Task: estimate the PBEsol result for tetragonal Hf3ZrO8 (space group P-42m, No. 111) (+1% biaxial strain parallel to (001)).
Answer: lattice constant a 5.086 Å, lattice constant c 5.121 Å, density 9.460 g/cm³, mean distance to the nearest neighbour 2.066 Å, longest distance from O to its first shell of neighbours 2.095 Å and strain normal to the (001) plane -0.420 %

Task: estimate the LDA result for cubic CsTlCl3 (space group Fm-3m, No. 225) (-1.5% axial strain in the [111] direction).
Answer: lattice constant a 10.81 Å, density 4.671 g/cm³, mean distance to the nearest neighbour 2.838 Å, shortest distance from Cs to its first shell of neighbours 3.759 Å, longest distance from Cs to its first shell of neighbours 3.851 Å and mean transverse strain 0.677 %

Task: estimate the PBE+U result for trigonal AgPbFeF6 (space group P-31c, No. 163).
Answer: lattice constant a 5.861 Å and lattice constant c 10.05 Å

When CaPd2As2 (I4/mmm) is measured, a = 4.299, c = 10.102 Å.
Q: What does PBEsol give for tetragonal CaPd2As2 (space group I4/mmm, No. 139)?
A: The lattice constant a is 4.280 Å, the lattice constant c is 10.14 Å, the density is 7.197 g/cm³, the mean distance to the nearest neighbour is 2.640 Å, the shortest distance from Ca to its first shell of neighbours is 3.267 Å and the longest distance from Ca to its first shell of neighbours is 3.318 Å.